Simulation summary

Task: estimate the r²SCAN result for CeIrAl4 [Cmcm].
Answer: highest magnetic moment on any atom 0.80 μB, magnetisation μ0M 0.09 T, abs(P(EF)) 31 % and energetic preference for ferromagnetism over the lowest-lying alternative ordering 1 meV per magnetic atom

Task: estimate the r²SCAN result for Ba2Be3O5 [P321].
Answer: magnetic moment per atom 0.00 μB per atom

Task: estimate the r2SCAN+D4 result for NH3SO2 [C2].
Answer: mean atomic volume 10.1 Å^3/atom

Q: What does r²SCAN give for K4AuTlSn3 [Cc]?
A: The magnetic moment per atom is 0.00 μB per atom.

Q: What does HSE give for Mg2OsN4 [I-42d]?
A: The computed Eg is 1.80 eV.

Q: What does r2SCAN+rVV10 give for LiTlCl2 [P6_3mc]?
A: The E_f is -1.59 eV per atom.

Q: What does GGA-PBE give for K3CrO8 [I-42m]?
A: The highest magnetic moment on any atom is 0.95 μB, the magnetisation μ0M is 0.00 T and the energetic preference for ferromagnetism over the lowest-lying alternative ordering is 0.0 meV per magnetic atom.

Task: estimate the r²SCAN result for EuIr2Ge2 [I4/mmm].
Answer: mean atomic volume 18.4 Å^3/atom

Task: estimate the r2SCAN+rVV10 result for U3NbSb5 [P6_3/mcm].
Answer: mass density 10.35 g cm⁻³, E_coh 4.88 eV per atom and DOS at EF 0.69 per eV per atom

Q: What does r2SCAN+rVV10 give for BCl3 [P6_3/m]?
A: The mass density is 1.96 g cm⁻³, the energy relative to competing phases is -358 meV/atom and the E_coh is 3.73 eV per atom.
In experiments on BCl3 (hexagonal, P63), the density is 1.8 g/cm³ (calculated from unit cell).

Task: estimate the GGA-PBE result for DyNi4B4 [R-3m] (remark: 4f levels left out).
Answer: computed Eg 0.00 eV

Task: estimate the GGA-PBE result for H6Si2O [Imm2].
Answer: mass density 0.72 g cm⁻³, energy relative to competing phases 56 meV/atom and E_coh 3.28 eV per atom

Q: What does r²SCAN give for LaMnC [P4_2/nnm]?
A: The mass density is 5.93 g cm⁻³, the energy relative to competing phases is 54 meV/atom, the E_coh is 5.10 eV per atom and the DOS at EF is 0.40 per eV per atom.

Q: What does r²SCAN give for CoNi3Pt4 [R-3m]?
A: The highest magnetic moment on any atom is 2.15 μB, the magnetisation μ0M is 0.61 T, the abs(P(EF)) is 41 % and the energetic preference for ferromagnetism over the lowest-lying alternative ordering is 104 meV per magnetic atom.

Q: What does r²SCAN give for Ca2Y2Fe3O9 [P1]?
A: The mean atomic volume is 12.1 Å^3/atom.

Q: What does r²SCAN give for CuMnO(PO4) [C2/c] (remark: the magnetic order is undecided)?
A: The highest magnetic moment on any atom is 3.30 μB, the magnetisation μ0M is 0.40 T and the energetic preference for ferromagnetism over the lowest-lying alternative ordering is -29 meV per magnetic atom.